crystal & case & method & remark & result \\
\hline
otherwise hydrogen-terminated Si(001) 2x1 surface with rebonded SB-type steps & reaction SiH3* + H* → SiH2* + H2(g) (elimination from an adsorbed fragment; the group's H leaves with the other site's H) at two neighbouring rebonded atoms at a step's foot (Si-SiH3 and Si-H), 4.73 nm² supercell & HSE06-D3(BJ)//r2SCAN+rVV10 & not checked against measurements & energy barrier 3.03 eV; reverse activation barrier measured from the adsorbed final state 1.86 eV \\
amorphous SiO2 surface bearing 4.1 OH groups per nm² & reaction C4H12NOSi* + H* → C4H13NOSi at a full inhibitor layer of bis(dimethylamino)dimethylsilane (bound by SiMe2(NMe2)2 + H* → SiC4H12N* + C2H7N; 2.1 per nm²), surface cell area 1.45 nm² & ωB97M-V//r2SCAN+rVV10 & r2SCAN+rVV10 missed its lab check on layers' densities and losses; a lower path may exist; one patch of a glass that a learned potential made; the products lie above the transition state; the slab has a lower form & energy barrier 1.74 eV \\